Li2ZnGeO4 in Pmn21, (110) surface, 8.2 Å film by LDA => electron affinity 3.3 eV
Al3 Fe1 Mn2(110) in P4/mmm, No. 123, thickness t = 6.0 Å by r2SCAN (remark: doubtful: it includes the strain energy of another functional's geometry) => surface energy γ 1.7 J/m^2